DFT results

Formula & Space group & Theory & Remark & Result \\
\hline
CaRuO4 & I41/a & SevenNet-0 (machine-learned potential) & not the ground state & polycrystalline shear modulus in the Voigt-Reuss-Hill approximation 33.95 GPa; Hill Young's modulus E$_H$ 88.96 GPa; elastic stiffness constant C$_{11}$ 124.3 GPa; elastic stiffness constant C$_{12}$ 59.12 GPa; elastic stiffness constant C$_{13}$ 55.00 GPa; elastic stiffness constant C$_{33}$ 116.8 GPa \\
CaCrF$_6$ & #148 & HSE12s & doubtful: it relaxed to a cell whose proportions differ from the given one's by over 8% & largest on-site spin moment 1.745 Bohr magnetons \\
PbGeTeO$_6$ & #188 & GGA-PBEsol & - & elastic stiffness constant C$_{13}$ 59.36 GPa; elastic stiffness constant C$_{33}$ 130.9 GPa; elastic stiffness constant C$_{44}$ 31.64 GPa; ν$_H$ 0.322; longitudinal wave velocity of the polycrystalline aggregate 5.034 km/s; S-wave velocity of the polycrystalline material 2.579 km/s \\
Y$_4$Si$_5$Ge & #12 & r²SCAN & - & atomic volume 20.3 Å³ per atom \\